Computed values

Q: What does PET-OMAD-S (machine-learned potential) give for trigonal Mg2 O3 Zn1 (P-3m1) ((0001) biaxial strain, ε = +1%)?
A: The energy relative to the unstrained cell is 1.584 meV/atom and the mean in-plane stress, positive in tension is 2.218 GPa.